Compound; System; Functional; Remark; Result
2L α-In2Se3 (tetrahedral sides inward, AcBbA/BcCaB → AcBbA/CaAbC sliding); under 8 GPa of vertical compressive stress, atomic planes lettered upward, capitals mark anions; optB86b-vdW; "not checked against measurements; a layer's own planes slip at some shifts, so it may keep its form only by symmetry; the stacking is a saddle in r2SCAN+rVV10 once the layers' own planes may shear"; "a (fixed at the monolayer value) 4.047 angstrom; change in the electrostatic potential step (top vacuum minus bottom vacuum) 24.2 mV; switchable out-of-plane polarization P_2D (half the absolute change in dipole per area) 0.107 pC/m"
R-stacked bilayer MoS2 sliding from the AbA BcB to the AbA CaC configuration; stacking listed bottom to top, anions in uppercase; LDA; not checked against measurements; "a (fixed at the monolayer value) 3.120 angstrom; change in the electrostatic potential step (top vacuum minus bottom vacuum) 168.2 mV; switchable out-of-plane polarization P_2D (half the absolute change in dipole per area) 0.744 pC/m; sliding energy barrier 19.56 meV per unit cell; E_barrier/A for interlayer sliding 2.320 meV/Å^2; ideal interlayer shear strength 662 MPa"
stack of MoSe2, WSe2 and WSe2 (bottom to top) in AbA BaB CbC stacking; stacking listed bottom to top, anions in uppercase, layers strained to a common in-plane lattice constant; LDA; not checked against measurements; "a 3.250 angstrom; electrostatic potential offset between vacuum plateaus (top minus bottom) 110.9 mV; vertical 2D polarization (up is positive) 0.982 pC/m"
3-layer stack of WSi2N4 in AbBcBbA CaAbAaC AbBcBbA stacking; stacking listed bottom to top, anions in uppercase; r2SCAN+rVV10; -; a (fixed at the monolayer value) 2.895 angstrom
5-layer stack of WS2 in AbA BcB CbC BcB CaC stacking; stacking listed bottom to top, anions in uppercase; r2SCAN+rVV10; -; a (fixed at the monolayer value) 3.173 angstrom
a 5-layer stack of WSe2 in AbA BcB CbC BcB AbA stacking; sites lettered from the bottom, anions in capitals; optB86b-vdW; not checked against measurements; "a (fixed at the monolayer value) 3.297 angstrom; interlayer binding energy per van der Waals gap 25.13 meV/Å^2; electrostatic potential offset between vacuum plateaus (top minus bottom) 0.0 mV; vertical 2D polarization (up is positive) 0.000 pC/m"
5-layer stack of H-MoTe2 in AbA BcB AbA BcB AbA stacking; stacking listed bottom to top, anions in uppercase; LDA; not checked against measurements; "a (fixed at the monolayer value) 3.465 angstrom; electrostatic potential offset between vacuum plateaus (top minus bottom) 0.0 mV; vertical 2D polarization (up is positive) 0.000 pC/m"
an antiparallel bilayer of HfSe2 sliding from AbC AcB to AbC BaC stacking; under a vertical pressure of 1 GPa, sites lettered from the bottom, anions in capitals; LDA; not checked against measurements; "a (fixed at the monolayer value) 3.674 angstrom; change in the electrostatic potential step (top vacuum minus bottom vacuum) -245.4 mV; switchable out-of-plane polarization P_2D (half the absolute change in dipole per area) 1.086 pC/m; sliding energy barrier 18.23 meV per unit cell; E_barrier/A for interlayer sliding 1.559 meV/Å^2; ideal interlayer shear strength 371 MPa"
a parallel bilayer of MoSe2 sliding from AbA BcB to AbA CaC stacking; at +4% biaxial strain, sites lettered from the bottom, anions in capitals; LDA; not checked against measurements; "a (fixed at the monolayer value for the given strain) 3.374 angstrom; change in the electrostatic potential step (top vacuum minus bottom vacuum) 176.8 mV; switchable out-of-plane polarization P_2D (half the absolute change in dipole per area) 0.783 pC/m; sliding energy barrier 24.92 meV per unit cell; E_barrier/A for interlayer sliding 2.528 meV/Å^2; ideal interlayer shear strength 664 MPa"
a stack of MoS2, WS2 and WS2 (bottom to top) in AbA CaC BcB stacking; sites lettered from the bottom, anions in capitals, strained to a common lattice; LDA; not checked against measurements; "a 3.127 angstrom; electrostatic potential offset between vacuum plateaus (top minus bottom) 202.9 mV; vertical 2D polarization (up is positive) 1.797 pC/m"
SnSe2 bilayer with antiparallel layers shifting laterally from AbC AcB to AbC BaC stacking order; under 2 GPa of vertical compressive stress, atomic planes lettered upward, capitals mark anions; LDA; not checked against measurements; "a (fixed at the monolayer value) 3.771 angstrom; change in the electrostatic potential step (top vacuum minus bottom vacuum) -106.2 mV; switchable out-of-plane polarization P_2D (half the absolute change in dipole per area) 0.470 pC/m; sliding energy barrier 55.77 meV per unit cell; E_barrier/A for interlayer sliding 4.528 meV/Å^2; ideal interlayer shear strength 1046 MPa"
parallel two-layer InSe with the top layer sliding from BccB to CaaC over an AbbA bottom layer; in-plane lattice strained +4% along both axes, site letters run upward, cations lowercase and anions uppercase; optB86b-vdW; not checked against measurements; "a (fixed at the monolayer value for the given strain) 4.183 angstrom; change in the electrostatic potential step (top vacuum minus bottom vacuum) -43.2 mV; switchable out-of-plane polarization P_2D (half the absolute change in dipole per area) 0.191 pC/m; monolayer (1L) 2D stiffness C11 40.0 N/m; monolayer (1L) 2D stiffness C12 7.4 N/m"
5-layer stack of BN in Ab Bc Cb Ba Ab stacking; stacking listed bottom to top, anions in uppercase; rev-vdW-DF2; not checked against measurements; "a (fixed at the monolayer value) 2.509 angstrom; interlayer binding energy per van der Waals gap 21.22 meV/Å^2; electrostatic potential offset between vacuum plateaus (top minus bottom) 281.3 mV; vertical 2D polarization (up is positive) 2.491 pC/m"